intermetallic SrNi$_{2}$In$_{2}$ in #139 by DFT-PBEsol -> elastic stiffness coefficient c$_{33}$ 110.4 GPa, elastic stiffness coefficient c$_{44}$ 31.44 GPa, Drude plasma energy ħω_p averaged over directions 5.166 eV, basal-plane Drude plasma energy ħω_p 5.380 eV, ω$_{p}$ ∥ c 4.711 eV, mean ρ$_{0}$ × λ over crystal directions 10.80 10⁻¹⁶ Ω m²
NaCu$_{3}$SSe in #156 by DFT-r2SCAN -> minimum optical phonon frequency ω$_{min}$ at the Γ point (imaginary modes negative) 46.35 1/cm
intermetallic NiCu$_{2}$Sn$_{2}$ in #187, +2.4% shear strain between [1-100] and [0001] by DFT-PBEsol -> minimum optical phonon frequency ω$_{min}$ at the Γ point (imaginary modes negative) 86.77 1/cm
Au2ZnSnSe3S in Cm by evGW0@r2SCAN -> computed band-gap energy 0.51 eV
Ca$_{2}$AsPS$_{6}$ in #146 by DFT (LDA) -> bulk modulus B 30 GPa
Cs4ZnSb2 in R-3m by DFT-HSE06 -> minimum optical phonon frequency ω$_{min}$ at the Γ point (imaginary modes negative) 20.47 1/cm
intermetallic TiWRu$_{2}$ in #63 by r2SCAN+SOC (remark: doubtful: it includes the strain energy of another functional's geometry) -> heat of formation -0.31 eV atom⁻¹
Sn$_{2}$SSe$_{3}$ in #5 by DFT-r2SCAN -> heat of formation -0.40 eV atom⁻¹
titanium iridium cobalt germanide TiIrCoGe in #119 by PBEsol+DMFT -> long-time d-shell moment in the paramagnet (maximum over sites) 0.180 μ_B, max. instantaneous d moment 1.555 μ_B, mass enhancement factor 1.264
Mg$_{4}$Te$_{3}$S in #8 by PET-OMAD-S (machine-learned potential) -> minimum optical phonon frequency ω$_{min}$ at the Γ point (imaginary modes negative) 36.46 1/cm
ScIr3Al2 in P4/mmm by DFT-PBEsol -> density of electronic states g(E) within roughly 0.2 eV on either side of the Fermi level 0.262 states/eV per atom, VRH shear modulus G 87.62 GPa, polycrystalline Young's modulus (Hill) 232.2 GPa, elastic stiffness coefficient c$_{11}$ 324.8 GPa, elastic stiffness coefficient c$_{12}$ 132.9 GPa, elastic stiffness coefficient c$_{13}$ 201.3 GPa
gallium aluminum nitride GaAl$_{3}$N$_{4}$ in #12, at 12 GPa by DFT-r2SCAN -> minimum optical phonon frequency ω$_{min}$ at the Γ point (imaginary modes negative) 220.9 1/cm, lattice thermal conductivity at 300 K, averaged over x, y and z 38.91 W m-1 K-1, mean κ$_{lat}$ of the monoisotopic crystal at T = 300 K 39.33 W m-1 K-1
cubic Cu$_{3}$N, +3% uniaxial strain along [111] by CAM-B3LYP -> computed band-gap energy 3.62 eV [lab value: unstrained Cu3N (anti-ReO3, Pm-3m): optical gap 1.92 eV (UV-vis absorption)]
platinum iridium silicide PtIrSi in #216 by DFT-r2SCAN -> density of electronic states g(E) within roughly 0.2 eV on either side of the Fermi level 0.286 states/eV per atom, mean Fermi speed 10.87 10⁵ m/s, VRH shear modulus G 99.32 GPa, polycrystalline Young's modulus (Hill) 264.2 GPa, elastic stiffness coefficient c$_{11}$ 490.1 GPa, elastic stiffness coefficient c$_{12}$ 143.8 GPa
intermetallic Ag$_{5}$Li in #47, on the lattice of Ag5Cu by DFT-r2SCAN -> density of electronic states g(E) within roughly 0.2 eV on either side of the Fermi level 0.251 states/eV per atom
aluminum arsenide AlAs, -2% biaxial strain in the (111) plane by DFT-r2SCAN -> minimum optical phonon frequency ω$_{min}$ at the Γ point (imaginary modes negative) 366.0 1/cm, ⟨ε$_{∞}$⟩ 8.124, zero-frequency electronic refractive index (directional average) 2.850, Δn (n$_{e}$ − n$_{o}$) 0.041 [lab value: unstrained AlAs (F-43m): electronic permittivity 8.16 (300 K), refractive index 2.97 (300 K)]
hawleyite (CdS), +2% biaxial strain in the (111) plane by DFT-HSE06 -> computed minimum direct band gap 1.907 eV [lab value: unstrained CdS (zincblende, F-43m): band gap 2.53 eV (300 K, direct)]
RbScC2S4O2 in P-1 by mBEEF (remark: doubtful) -> directionally averaged hole effective mass (harmonic mean) 1.206 m_e
Li$_{2}$GeSSe$_{2}$ in #44 by DFT-r2SCAN -> D$_{calc}$ 3.438 g/cm³, mean nearest-neighbour distance 2.371 Å, cell parameter a 3.803 Å, b 11.99 Å, lattice constant c 5.856 Å, mean Li-site bond distance (CN = 4) 2.499 Å
sodium bismuth hafnium oxide NaBiHf$_{2}$O$_{6}$ in #44 by DFT-HSE06 -> computed minimum direct band gap 4.472 eV
indium vanadium selenide InVSe$_{2}$ in #187, +0.75% shear strain between [0001] and [1-100] by DFT-r2SCAN (remark: without LO-TO splitting) -> highest Γ-point phonon frequency 378 1/cm
wurtzite AlP by DFT-r2SCAN -> cell parameter a 3.862 Å, lattice constant c 6.346 Å, D$_{calc}$ 2.348 g/cm³, mean nearest-neighbour distance 2.367 Å, shortest Al–X distance (X in the first shell) 2.367 Å, longest Al–X distance (X = first-shell neighbor) 2.377 Å [lab value: AlP (F-43m): density 2.42 g/cm³]
SnSi$_{3}$Ge$_{4}$ in #160 by DFT-r2SCAN -> heat of formation 0.07 eV atom⁻¹
intermetallic PdIn$_{2}$ in #225 by DFT (LDA) (remark: without LO-TO splitting) -> highest Γ-point phonon frequency 162 1/cm